- Fe-langasite Sr$_{3}$Fe$_{3}$NbSi$_{2}$O$_{14}$: r2SCAN+U isochoric specific heat at 298 K 0.526 J/(g K)
- YGaTeO$_{6}$ (No. 163): DFT (r2SCAN) isochoric specific heat at 298 K 0.431 J/(g K)